Compound & System & Theory & Remark & log10 θ$_{eq}$ of the intact molecule at 250 °C, neglecting reactions \\
\hline
SiOCH model surface of methylated a-SiO$_{2}$ (2.8 Si-CH$_{3}$/nm², 1.4 OH/nm²) & bis(cyclopentadienyl)dimethylhafnium adsorbed, surface cell area 1.45 nm², p = 10 Pa & transition-state theory on optB88-vdW//r²SCAN+rVV10 & not checked against measurements; one patch of a glass that a learned potential made; the slab may have a lower form & -6.0 \\
Ru (0001), bare & (ethylcyclopentadienyl)(pyrrolyl)ruthenium adsorbed on a full inhibitor layer of acetic acid (bound by AcOH → C2H3O2* + ½ H2; 7.6 per nm²), less one molecule per cell,, surface cell area 1.57 nm², p = 10 Pa & transition-state theory on optB88-vdW//r²SCAN+rVV10 & not checked against measurements; with estimated vibrations & -7.4 \\
W (110), bare & H2O adsorbed on a full inhibitor layer of methanesulfonic acid (bound by MeSO3H → CH3SO3* + ½ H2; 6.1 per nm²), surface cell area 1.48 nm², p = 10 Pa & transition-state theory on rev-vdW-DF2//r²SCAN+rVV10 & r2SCAN+rVV10 missed its lab check on layers' densities and losses; includes a rearrangement of the surface & -0.1 \\
amorphous Si3N4 with 4.3 NH2 and 4.3 NH per nm², carrying the product of Mo(CO)6 → Mo(CO)5* + CO & H2 adsorbed, surface cell area 1.16 nm², p = 10 Pa & transition-state theory on rev-vdW-DF2//r²SCAN+rVV10 & not checked against measurements; one patch of a glass that a learned potential made; the slab has a lower form & -7.5 \\